* monoclinic TaAlO₄ (#12): DFT (PBE) computed lowest direct band-gap energy E_dir 4.398 eV
* orthorhombic ordered Ta₀.₅Nb₀.₅O₂ (#65): DFT (PBEsol) θ_D from the mean sound velocity 525.2 K
* BaCaHf2O6 (Pmm2): SevenNet-l3i5 (machine-learned potential) enthalpy of formation -3.33 eV per atom
* ScSnSbTe₄, 2D slab: PBEsol+SOC (remark: doubtful) E_vac − E_VBM 5.48 eV
* monoclinic Mo₃Ti₃Hf₂N₈ (#6), at 10 GPa: DFT (PBE) a-axis lattice constant 6.026 Å, b 3.020 Å, lattice constant c 8.897 Å, density ρ 9.235 g cm⁻³, nearest-neighbor distance averaged over all atoms 2.091 Å, min. N–1NN distance 2.047 Å
* VMoN2 (P-6m2): DFT (PBE) density ρ 7.693 g cm⁻³, nearest-neighbor distance averaged over all atoms 2.110 Å, a-axis lattice constant 2.846 Å, lattice constant c 10.77 Å, average distance from the V site to its 6 nearest neighbors 2.080 Å
* orthorhombic TaCrS₄ (#65), uniaxially strained by +1.5% along [010], zero transverse strain: DFT (PBE) mean density of states in a window of roughly ±0.2 eV centred on E_F 0.378 states/eV per atom, spin polarization near the Fermi level 56.40 %, largest local spin magnetic moment μ_spin 2.599 μB
* hexagonal ordered Sr₀.₅Ca₀.₅O (#187): DFT (PBEsol) incompressibility 99 GPa
* Gd3CuSnS7 (P63): PBE+U net spin moment 1.75 μB per atom
* rhombohedral ordered ZnS₀.₅Te₀.₅ (#160): Stillinger-Weber (force field) shear modulus (VRH average) 36.47 GPa, VRH-averaged elastic modulus E 97.00 GPa, elastic constant C11 175.2 GPa, elastic constant C12 85.64 GPa, elastic constant C13 58.38 GPa, elastic constant C33 123.0 GPa
* LiBS2 (R3m), at 2 GPa: PBE0@PBE computed lowest direct band-gap energy E_dir 2.964 eV
* hexagonal MgCsCl₃ (#194), +1.5% uniaxial deformation along [0001]: DFT (PBE) lowest optical phonon frequency at Γ (imaginary shown as negative) 26.00 cm-1, ⟨ε_∞⟩ 2.609, mean long-wavelength refractive index 1.615, optical anisotropy Δn (n_e − n_o) 0.017